Experimentally, V2O5 (orthorhombic, Pmmn) has a density of 3.35 g/cm³ (theoretical density) and a cohesive energy of 3802 kJ/mol (atomization energy at 0 K). According to r2SCAN+rVV10, V₂O₅ in #12 has a ρ of 3.24 g/cm^3, an E_compound − E_competing phases of 29 meV per atom and a cohesive energy of the solid of 5.91 eV atom⁻¹.
According to DD-r2SCANH with spin-orbit coupling, BaPdCl₆ in #166 has a calculated band gap Eg of 2.00 eV.
According to r2SCAN+U, Sr₄Mn₃O₉ in #107 has a formation energy per atom of -2.64 eV atom⁻¹.
According to DD-r2SCANH with spin-orbit coupling, palmierite-type Ba₃Nb₂O₈ has a lowest direct band-to-band transition energy minus band gap in DD-r2SCANH of 0.09 eV.
According to DFT-PBE, Mn₆Fe₆Si₅ in #139 has a ρ of 6.55 g/cm^3, an E_compound − E_competing phases of 357 meV per atom, a cohesive energy of the solid of 4.47 eV atom⁻¹ and a density of states at the Fermi energy of 0.66 per eV per atom.
At the DFT-r2SCAN level, Ta₃Ni₃BP₂ in #189 shows a formation energy per atom of -0.72 eV atom⁻¹.
At the DFT-HSE06 level, ordered ZnSe₀.₅S₀.₅ in #115 shows a calculated smallest valence-to-conduction band separation at the same k-point of 2.76 eV.
At the r2SCAN with spin-orbit coupling level, AgBiSe₂ in #164 (temperature: 300, doping: 20) shows a transport effective mass of electrons for n = 10²⁰ cm⁻³ at 300 K of 0.32 m₀, an n-type PF_max (300 K, τ = 10 fs) of 4.7 μW/(cm K²), a doping-optimised n-type power factor along the most favourable axis at 300 K for a 10 fs scattering time of 8.9 μW/(cm K²), a hole conductivity effective mass m*c (p = 10²⁰ cm⁻³, T = 300 K) of 0.46 m₀, a (S²σ)_max for hole doping (CRTA, τ = 10 fs, T = 300 K) of 29.5 μW/(cm K²) and a peak thermoelectric power factor (PF) for holes along the most favourable axis at 300 K with a constant relaxation time of 10 fs of 29.7 μW/(cm K²).
According to r2SCAN+U, Mn₂TcF₆ in #162 has a magnetic moment per atom of 0.56 Bohr magnetons per atom.
According to DFT-r2SCAN, K₄Cr₅Se₇S₃ in #8 (remark: the magnetic order is undecided) has a maximum local magnetic moment of 2.85 μB, a volume magnetization μ0M of 0.37 T, a modulus of the electron spin polarization P(EF) of 83 % and an energy of the lowest non-ferromagnetic order relative to the ferromagnetic state of 1 meV per magnetic atom.
At the DFT-PBE level, Mn2H in P-3m1 shows a ρ of 7.94 g/cm^3, an E_compound − E_competing phases of -18 meV per atom, a cohesive energy of the solid of 3.40 eV atom⁻¹ and a density of states at the Fermi energy of 0.75 per eV per atom.
According to DFT-r2SCAN, CsLiSO₄ in #216 has a ρ of 3.12 g/cm^3, an E_compound − E_competing phases of 37 meV per atom and a cohesive energy of the solid of 4.39 eV atom⁻¹.
At the r2SCAN+rVV10 level, Sn₂SiS₄ in #14 shows an atomic volume of 24.4 Å³ per atom.
According to DFT-r2SCAN, Hf₄ZrTi in #187 has a formation energy per atom of 0.02 eV atom⁻¹.
At the DFT-HSE06 level, RbCa(OH)₃ in #1 shows a calculated smallest valence-to-conduction band separation at the same k-point of 5.83 eV.
According to r2SCAN+U, KNiRhF₆ in #216 has a maximum local magnetic moment of 1.75 μB, a volume magnetization μ0M of 0.00 T and an energy of the lowest non-ferromagnetic order relative to the ferromagnetic state of -7.1 meV per magnetic atom.